At the r2SCAN+rVV10 level, SbNSe in P21/c shows a Se 4p orbital occupancy per atom of 4.4 and a VBM-referenced center of mass of the occupied Se 4p partial DOS of -2.55 eV.

According to r²SCAN, InAgY3 in Cmcm has an In 5p orbital occupancy per atom of 2.7 and an occupied In 5p band center relative to the Fermi level of -1.81 eV.

At the r²SCAN level, In2Ru3La5 in I213 shows an In 5s orbital occupancy per atom of 1.2, an occupied In 5s band center relative to the Fermi level of -5.82 eV, an In 5p orbital occupancy per atom of 2.0 and an occupied In 5p band center relative to the Fermi level of -1.98 eV.

According to r²SCAN, Ag3Mg7 in C2/m has an Ag 4d orbital occupancy per atom of 9.9 and an occupied Ag 4d band center relative to the Fermi level of -5.46 eV.